Simulation summary

Within r2SCAN, Hf substituting for Mg (Hf_Mg) in MgO (Fm-3m, cubic) (global-minimum configuration found for each charge state) (remark: not checked against measurements) is found to have a relaxation volume (charge +2, Fermi level at the valence band top) of 9.9 Å³, a relaxation volume (charge +2, Fermi level at the conduction band bottom) of 29.5 Å³, a slope of the formation energy with tensile biaxial strain in the (001) plane (charge +2, Fermi level at the valence band top) of -144 meV/% and a slope of the formation energy with tensile strain under uniaxial stress along [110] (charge +2, Fermi level at the valence band top) of -68 meV/%.

The W–H complex (W_Hf–H_i) in monoclinic HfO2 (P2_1/c, monoclinic) (global-minimum configuration found for each charge state) was studied in HSE06 (remark: not checked against measurements), where its relaxation volume (charge 0) equals -3.1 Å³.

Hf substituting for Si (Hf_Si) in beta-Si3N4 (global-minimum configuration found for each charge state) was studied in r2SCAN (remark: not checked against measurements), where its relaxation volume (charge -1, Fermi level at the valence band top) equals 13.8 Å³ and its relaxation volume (charge -1, Fermi level at the conduction band bottom) equals 11.5 Å³.

Within HSE06, Li on Ga's site next to N on O's site in β-Ga2O3 (C2/m) (in its lowest form at each charge) (remark: not checked against measurements) is found to have a relaxation volume (charge +1, Fermi level at the valence band top) of 6.4 Å³ and a relaxation volume (charge +1, Fermi level at the conduction band bottom) of 13.8 Å³.